crystal, symmetry, system, experimental value, theory, remark, result
AlB₅N₆, P31m, "neutral boron vacancy (site 2 of 2), calculated in a cell of 36 atoms", -, r2SCANh, -, calculated largest energy gap near the Fermi level 4.104 eV; calculated ε(lowest unoccupied) − ε(highest occupied) 1.739 eV; total spin magnetic moment of the cell 3 μB; maximum local spin moment 0.542 μB
AsGaSc₂Ta₂, F222, "neutral arsenic vacancy, calculated in a cell of 36 atoms", -, DFT (PBE), -, mean radial shift ⟨Δr⟩ of the defect's first neighbours (negative if inward) -0.035 Å; maximum host-atom displacement 0.083 Å
LaOS, Cmce, "(110) facet, film 8.1 angstroms in thickness", -, r2SCAN meta-GGA, -, calculated smallest valence-to-conduction band gap at the same k-point 2.418 eV
AlCu₂InO₄, C2/m, "(010) facet, film 6.1 angstroms in thickness", -, DFT (PBEsol), -, average distance from each atom to its closest neighbor 1.858 Å; vertical distance between the film's topmost and bottommost nuclei 4.737 Å; shortest interatomic distance 1.765 Å
MoSe₄Ta, P-6m2, "arsenic atom occupying a selenium lattice site (next to 3 Ta), 1 out of 16", -, vdW-DF-C09, doubtful: it includes the strain energy of another functional's geometry, energy of substitution 1.7 eV
PtSe₄Ta, P-3m1, "phosphorus atom occupying a selenium lattice site (next to 3 Pt), 1 out of 16", -, r2SCAN meta-GGA, doubtful: it includes the strain energy of another functional's geometry, energy of substitution 0.9 eV
Cl₂HfN₂Ti, P2₁/m, "two-dimensional crystal, 2-layer", -, revPBE, -, E_vac − E_VBM 6.3 eV
Sc₂O₃ (scandium oxide), R-3c, "(0001) facet, film 4.8 angstroms in thickness", -, r2SCAN meta-GGA, -, surface energy per unit area 1.7 J/m2
Al₆CoIr₅, Cmmm, "(010) facet, film 19.1 angstroms in thickness", -, DFT-LDA, doubtful, work function 5.1 eV
bcc iron, -, "(110) facet, film 5.9 angstroms in thickness", -, r2SCAN meta-GGA, -, electronic density of states near the Fermi level (within about 0.2 eV) 0.906 states/eV per atom; spin polarisation in the vicinity of the Fermi level -71.38 %; maximum local spin moment 2.828 μB
rhombohedral bismuth ferrite, -, "titanium atom occupying an iron lattice site, 1 out of 6", -, DFT (PBE), -, energy of substitution -4.6 eV
AlAsGaSb, R3m, "neutral arsenic vacancy, 28-atom supercell, referenced to the pure elements", -, DFT (PBE), -, defect formation energy 2.9 eV
HfNF, Pmn21, "(100) surface, 8.3 Å film", -, HSEsol, -, E_vac − E_VBM 5.0 eV
AlGaMgO4, R3m, "(11-20) surface, 6.3 Å film", -, BLYP, doubtful: it includes the strain energy of another functional's geometry, surface energy per unit area 0.6 J/m2
MgO₂Sn, P2₁/m, -, -, PBE+D3(BJ), -, V/N 16 Å³ per atom
CuGaTe2, R-3m, -, "CuGaTe2 (I-42d): formation enthalpy -168.2 kJ/mol, or -0.4358 eV/atom", DFT (PBE), -, E_f -0.1 eV atom⁻¹
4H-silver, P6₃/mmc, "(0001) facet, film 16.4 angstroms in thickness", -, DFT-LDA, -, electronic density of states near the Fermi level (within about 0.2 eV) 0.296 states/eV per atom
Ru₂Si₂Y, I4/mmm, "(100) facet, film 4.1 angstroms in thickness", -, r2SCAN meta-GGA, -, work function 4.4 eV
Hf₂Se₄Te₂Zr, C2/m, -, -, PBE+D3(BJ), -, electronic density of states near the Fermi level (within about 0.4 eV) 0.214 states/eV per atom
GaNiTi, P-62m, "(10-10) facet, film 5.8 angstroms in thickness", -, DFT (PBEsol), -, electronic density of states near the Fermi level (within about 0.2 eV) 1.193 states/eV per atom
HfN₆Ti₄Zr, C2/m, "neutral nitrogen vacancy (next to 1 Hf, 3 Ti and 2 Zr), calculated in a cell of 24 atoms", -, r2SCAN+SOC, -, electronic density of states near the Fermi level (within about 0.4 eV) 0.387 states/eV per atom
vacancy-ordered double perovskite cesium hexachloromolybdate(IV), -, -, -, DFT (PBE), doubtful, electronic density of states near the Fermi level (within about 0.4 eV) 0.416 states/eV per atom; spin polarisation in the vicinity of the Fermi level 99.93 %
AlAs₃Sc₂, Immm, -, -, DFT-LDA, doubtful: it includes the strain energy of another functional's geometry, E_f -1.0 eV atom⁻¹
Nb3N5, Cmcm, -, -, PBE0@PBE, -, calculated energy band gap 2.6 eV
N₂NbTi, Pmm2, "carbon atom occupying a nitrogen lattice site (next to 4 Nb and 2 Ti), doped with 12.5% carbon", -, DFT (PBE), -, electronic density of states near the Fermi level (within about 0.4 eV) 0.628 states/eV per atom
kesterite-type CZTSe, -, "neutral copper vacancy (site 2 of 2), calculated in a cell of 32 atoms", -, DFT (PBE), -, calculated ε(lowest unoccupied) − ε(highest occupied) 0.000 eV
Mo₂Nb, P-3m1, "(10-10) facet, film 5.3 angstroms in thickness", -, WC, doubtful: it includes the strain energy of another functional's geometry, surface energy per unit area 2.7 J/m2
AlGa₃In₂N₆, P3m1, -, -, DFT (PBE), -, lattice constant a 3.319 Å; lattice parameter c 16.31 Å
CuS₃Sc₃Se₂, P-62m, -, -, DFT (PBE), -, V/N 30 Å³ per atom
AlGaIn₂P₄, Pmm2, "neutral gallium vacancy, calculated in a cell of 32 atoms", "undoped Al0.25Ga0.25In0.5P (alloy, F-43m): band gap 2.25 eV (disordered alloy, at direct-indirect crossover composition)", DFT (PBE), "doubtful: the moment doesn't fit the electron count, so bands are partly filled on this k-mesh", calculated largest energy gap near the Fermi level 1.065 eV; calculated ε(lowest unoccupied) − ε(highest occupied) 0.000 eV
Cd₂HgMgTe₄, I-4, -, -, DFT (PBEsol), -, ρ_calc 5.856 g/cm³; average distance from each atom to its closest neighbor 2.797 Å; lattice constant a 6.484 Å; lattice parameter c 12.95 Å; average bond length from Mg to its 4 closest atoms 2.787 Å; average bond length from Hg to its 4 closest atoms 2.820 Å
Ca₃CdO₄, Cmmm, "chlorine atom occupying an oxygen lattice site (next to 5 Ca and 1 Cd), 1 out of 16", -, DFT (PBEsol), -, energy of substitution 3.7 eV